Calculated properties

TiAl, (110) film, about 8 Å thick ({100} on the underlying cubic axes), with Pt for the outermost Al | GGA-PBE | average nearest-neighbour interatomic distance: 2.687 Å | distance between the outermost atomic planes: 6.056 Å | first-neighbor distance from a substitutional site to the film's host atoms: 2.617 Å
trigonal Ti2ZrN3 [P-3m1, trigonal], (10-10)-oriented surface, 5.4 Å slab | GGA-PBE | average nearest-neighbour interatomic distance: 1.959 Å | distance between the top and bottom atomic planes of the slab: 4.180 Å | shortest interatomic distance: 1.923 Å
tetragonal Al5Ni2IrRu2 [P4mm, tetragonal], (110)-oriented surface, 4.2 Å slab | GGA-PBEsol | average nearest-neighbour interatomic distance: 2.495 Å | distance between the top and bottom atomic planes of the slab: 2.285 Å | shortest interatomic distance: 2.426 Å
rhombohedral ZnK4As2 [R-3m, rhombohedral], (11-20)-oriented surface, 14.2 Å slab | GGA-PBEsol | average nearest-neighbour interatomic distance: 2.840 Å | distance between the top and bottom atomic planes of the slab: 11.41 Å | shortest interatomic distance: 2.288 Å
orthorhombic NbTiSi4 [F222, orthorhombic], (110)-oriented surface, 8.3 Å slab | GGA-PBEsol | average nearest-neighbour interatomic distance: 2.509 Å | distance between the top and bottom atomic planes of the slab: 7.205 Å | shortest interatomic distance: 2.469 Å
orthorhombic Ga2In3P4As [Imm2, orthorhombic], (010)-oriented surface, 8.1 Å slab | GGA-PBEsol | average nearest-neighbour interatomic distance: 2.437 Å | distance between the top and bottom atomic planes of the slab: 6.735 Å | shortest interatomic distance: 2.332 Å
orthorhombic GeS [Pnma], sheet, 2 layers | rev-vdW-DF2 | average nearest-neighbour interatomic distance: 2.436 Å | distance between the outermost atomic planes: 7.879 Å | mean interlayer spacing ⟨d⟩: 5.252 Å
orthorhombic ZrO2 [Pca21, orthorhombic], (100)-oriented surface, 7.9 Å slab | r²SCAN | average nearest-neighbour interatomic distance: 2.026 Å | distance between the top and bottom atomic planes of the slab: 7.203 Å | shortest interatomic distance: 2.020 Å